formula	space group	case	method	remark	result
NaLiBe2As2	P-3m1	neutral As antisite on the Be site (As(Be)), 54-atom simulation cell, with respect to the elemental phases	r2SCAN+D3(BJ)	doubtful	E_form 2.64 eV
Cs2PbSn2Te4	C2/m	-	HSE03	-	calculated lowest direct band-gap energy E_dir 1.109 eV
Sr2GeAsSb	P-1	-	GGA-PBEsol	-	N(E) within ~0.4 eV of E_F 0.190 states/eV per atom
Au5Cu4Ge	P4/mmm	(101) surface, 9.2 Å film	GGA-PBEsol	-	surface energy σ 1.30 J/m²
Y6PAs5	C2/m	neutral As vacancy (V(As)) (site 1 of 3), cell size N_atoms = 36	DFT-LDA	-	N(E) within ~0.4 eV of E_F 0.219 states/eV per atom
AcCuF6	R-3m	-	GGA-PBEsol	-	bulk modulus B 106 GPa
Y3Sb2S	P-3m1	(10-10) surface, 7.2 Å thick film	HSE03	doubtful: it includes the strain energy of another functional's geometry	surface energy σ 1.31 J/m²
Li4ZnN2	R-3m	(11-20) surface, 9.0 Å thick film	DFT-LDA	-	ionisation energy 4.20 eV